Calculations on Ru_Ni at the CSL interface between NiAl(110) and wurtzite AlN(000-1) with N termination of the AlN (most compressed Ni site substituted (one solute per 0.93 nm²), 8:11 commensurate cells, misorientation 12.4°, AlN strains 3.7% and -2.7%) with r²SCAN (remark: not checked against measurements; an idealized interface, with no sites tried inside the AlN) yield an E$_{seg}$ vs. substitutional solute in bulk NiAl (E$_{seg}$ < 0: segregation favored) of 0.85 eV.
Calculations on Ca$_\text{Al}$–Zn$_\text{Al}$ in Al1 N1 (charge -1, spin 1/2, about Cs symmetry, nucleus: Zn with 4 N at 1.99 to 2.03 Å, part of the defect, 2.03 Å from the atom with the most spin) with HSE (remark: the isotropic part lacks core polarization) yield a principal component of A(⁶⁷Zn) with the smallest absolute value of -15.1 MHz, an intermediate-magnitude principal value of the ⁶⁷Zn hyperfine tensor of -22.9 MHz and a largest-magnitude principal value of the ⁶⁷Zn hyperfine tensor of -23.9 MHz.
Calculations on the point defect Li$_\text{Zn}$ in O1 Zn1 (charge -1, C3v symmetry, local vibrational mode: the 2nd highest of 2, in a phonon gap) with r²SCAN (remark: its lab check passed, but had no case like this) yield a harmonic vibrational wavenumber of 345 cm-1, a harmonic mode frequency ω (defect Li as ⁶Li instead of ⁷Li) of 348 cm-1 and an ω$_{harm}$ (¹⁶O→¹⁸O, one O at 1.98 Å from defect Li) of 338 cm-1.
With LDA, we obtain for rock-salt MgO with 2 Ga and 2 Li on Mg sites in a 16-formula-unit supercell (minimum-energy configuration among those sampled, fully optimized, P4/mmm symmetry, a ≤ b ≤ c in pseudocubic notation) (remark: the same calculation in r2SCAN+rVV10 missed its lab check) a frequency of the a-polarised soft phonon of 179 cm-1, an ω$_{soft}$ (E ∥ b) of 275 cm-1, a soft phonon frequency for polarization along c of 275 cm-1, a soft-mode fraction of the ionic dielectric constant along a of 0.24, a Δε$_{soft}$/ε$_{ion}$ along b of 0.17 and a Δε$_{soft}$/ε$_{ion}$ along c of 0.17.
With r²SCAN, we obtain for H$_\text{i}$–Vac$_\text{Ti}$ in orthorhombic Si1 Ti1 in Pnma, #62 (remark: not checked against measurements) a formation energy above that of the most favorable H site, at the Ti-rich extreme where the formation energy of a native defect falls to zero of 4.23 eV, a formation energy above that of the most favorable H site, at the Si-rich extreme where the formation energy of a native defect falls to zero of 0.22 eV and a formation energy relative to the most stable H site, at the midpoint of the chemical potential range of 1.97 eV.
With PBE0-D3(BJ)/SMD//B3LYP-D4, we obtain for the wet-etch step in which aqueous NH$_{2}$O⁻ cleaves GeH$_{3}$-H at the Ge-H bond (reactants plus 3 explicit H2O, etchant conc. 1 M, direct non-adduct route) (remark: this method missed its lab check; the change with temperature is unreliable; a lower path may exist; ωB97M-V's barriers for Ge and SiGe are far above those from measured etch rates) a log10(k$_{Eyring}$/s⁻¹) per bond at 80 °C with 1 mol/L etchant of -6.4.
With rev-vdW-DF2, we obtain for SiH2I adsorbed on Si-terminated CoSi2(111) precovered with 3.6 CO per nm² (1.12 nm² cell) a net adsorbate charge (Bader partitioning of the electron density) of 0.06 e, a Δφ on adsorption of -0.15 eV and a maximum harmonic vibrational wavenumber of the adsorbate of 2113 cm-1.
With GGA-PBEsol, we obtain for perovskite BaZrO3 with 1 Ba vacancy and 1 O vacancy in 8 formula units (lowest arrangement found, stress-free, space group Amm2, pseudocubic axes a ≤ b ≤ c) (remark: the same calculation in PBEsol on the r2SCAN+rVV10 structure missed its lab check) an optical dielectric constant along the a axis of 4.80, a clamped-ion permittivity along the b axis of 4.80 and an ε$_{∞}$ along c of 4.72.
With ωB97M-V/SMD//B3LYP-D4, we obtain for the aqueous cleavage of the Si-O bond of Si(NH2)3-OSiH3 (a cluster model of silicon oxynitride) by two HF (3 further explicit waters, etchant at 1 mol/L, its parts already together, associative path) (remark: this method missed its lab check; probably overstates the barrier, as another protonated group would leave first) a gas-phase electronic term ΔE‡_gas of the Gibbs energy of activation at 25 °C of 54.5 kJ/mol, a continuum solvation component of the Gibbs free energy barrier at 25 °C of 28.6 kJ/mol, a zero-point energy contribution to the Gibbs free energy of activation at 25 °C of -6.4 kJ/mol, a thermal enthalpy part of the Gibbs energy barrier at 25 °C of -0.5 kJ/mol and a ΔG‡ − ΔH‡ at 25 °C (entropic term, −TΔS‡) of -0.3 kJ/mol.
Calculations on monoclinic (P21/c) HfO2 (clamped to the polar phase's (101) plane at +3% biaxial strain, in its own lowest orientation) with LDA (remark: not checked against measurements) yield a relative energy with respect to the ferroelectric Pca2_1 film of -58.5 meV per formula unit.
Calculations on AlH$_{2}$(CH$_{3}$) on Al-terminated D0₂₃-ZrAl$_{3}$(110) with r²SCAN+rVV10//rev-vdW-DF2 (remark: the same calculation in rev-vdW-DF2 missed its lab check on binding energies) yield a G$_{ads}$ (harmonic), 10 Pa, 200 °C of -1.13 eV, a G$_{ads}$ (harmonic), 10 Pa, 300 °C of -0.86 eV and a G$_{ads}$ (harmonic), 10 Pa, 400 °C of -0.60 eV.
With HSE, we obtain for C on Si's site near the interface of SiO2 on 4H-SiC(1-100) (1.3 Å into the 4H-SiC from interface 2, at a site bonded to 3 C + 1 O) (remark: one site in one model; one charge is only metastable; includes a wider rearrangement of the stack; its rebonding leaves an atom further out short of a bond; this method missed its lab check) a (+2/+1) charge transition level above the VBM of 4H-SiC of -1.03 eV, an E$_{CBM}$ − ε(+2/+1) in 4H-SiC of 4.17 eV, a thermodynamic transition level ε(+2/+1) relative to the valence band maximum of amorphous SiO$_{2}$ of 1.46 eV and an E$_{C}$ − E$_{t}$ (+2/+1, a-SiO$_{2}$) of 6.01 eV.